DFT results

With LDA, we obtain for Se2V (space group P-3m1) (remark: not the ground state) an electronic density of states near the Fermi level (within about 0.2 eV) of 0.785 states/eV per atom, an average band velocity magnitude at EF of 3.122 10⁵ m/s and a largest atomic spin magnetic moment of 0.002 μ_B.
With HSE06@PBE, we obtain for GeMgN4SiZn (space group P1) a theoretical bandgap energy of 4.18 eV.
With PBEsol, we obtain for a thin (001)-oriented layer of Ge2Th (approx. thickness 10 Å, Sc instead of the outermost Th) an electronic density of states near the Fermi level (within about 0.2 eV) of 0.519 states/eV per atom.
Calculations on Al2GaInP4(010) (space group Cm) (5.9 Å thick film) with r2SCAN (remark: doubtful: it includes the strain energy of another functional's geometry) yield a surface energy γ of 0.96 J/m².
With r2SCAN, we obtain for Mg3Pb2S3Se3Sn (space group Cm) a theoretical bandgap energy of 0.95 eV.
With PBEsol, we obtain for the (010) surface of MnP-type PdGe (space group Pnma) (3.6 Å film) a surface energy γ of 1.14 J/m².
Calculations on a (110) film of LiSi2N3 (about 9 Å thick (on the ordered crystal's own axes), with Na for the outermost Li) with PBE yield a conduction band minimum below the vacuum level of 1.19 eV.
Calculations on the (001) surface of α-cristobalite SiO2 (space group P41212) (8.9 Å film) with RPBE yield a theoretical bandgap energy of 3.63 eV. In experiments on bulk SiO2 (phase not stated), the band gap is 8.8 eV (approximate value).
Calculations on CoNiSi4 (space group C2/m) with LDA yield a formation energy from the elements of -0.58 eV per atom.
With PBEsol, we obtain for Mg2CdZnSO3 (space group Pm) an aggregate compressional wave velocity VP of 5.631 km s⁻¹, a polycrystalline transverse sound velocity of 2.543 km s⁻¹ and a Debye temperature (elastic) of 347.5 K.
Calculations on a neutral Li vacancy in beta-LiPb (space group Pm-3m) (32-atom cell) with PBE yield an electronic density of states near the Fermi level (within about 0.4 eV) of 0.380 states/eV per atom.
Calculations on LaNbO3Pb2S3 (space group Pmm2) with PBEsol (remark: doubtful: the cell and its end members may not have kept one structure) yield a mixing energy relative to Pb2LaNbO6 and Pb2LaNbS6 in the Pmm2 structure of -51.72 meV/atom.
Calculations on Co2MnNiPd12 (space group I4/mmm) with SevenNet-l3i5 (machine-learned potential) yield a bulk modulus K of 158 GPa.
With MACE-MPA-0 (machine-learned potential), we obtain for Al4C2OS (space group Pm) a mixing energy relative to Al2CO and Al2CS in the R3m structure of -3.708 meV/atom.
With PBE+D3(BJ), we obtain for a Zn-for-In substitution (Zn_In) (site 2 of 4) in In4SSe2Te (space group P3m1) (1-in-16 replacement) an energy of substitution of 0.54 eV.
With PBE, we obtain for a Sb-for-Pb substitution (Sb_Pb) in N4PbSi2 (space group I-42d) (1-in-4 replacement) a unit cell dimension a of 6.919 Å, a lattice parameter c of 7.027 Å, a mean dopant–neighbour distance over the 4 closest atoms of 2.011 Å and a relative change in volume per atom of -0.265 %.